DFT results

At the DFT (r2SCAN) level, an isolated [100] nanowire with a diameter of 0.57 nm, made of cubic Au [Fm3̄m, #225] (6 atoms per repeat) (remark: partly reconstructed from the ideal cut) shows a density of states at the Fermi level of 0.203 states/(eV atom).

At the DFT (r2SCAN) level, a freestanding 1.9 nm thick membrane with (110) surface orientation, made of cubic RuAl [Pm3̄m, #221] (9 atomic layers, with 7.9 N atoms/nm² adsorbed in an ordered layer on the top face) shows a density of states at the Fermi level (per atom of the conductor) of 0.864 states/(eV atom).

At the DFT (r2SCAN) level, a free-standing 3.94 nm thick (100) film of Mo [Im-3m] (25 atomic layers) shows a density of states at the Fermi level of 0.588 states/(eV atom).

At the RPBE on rescaled r2SCAN geometries level, a free-standing 0.87 nm diameter [0001] nanowire of TaN [P-6m2] (16 atoms per repeat, as Ta8N8) shows a density of states at the Fermi level of 0.342 states/(eV atom).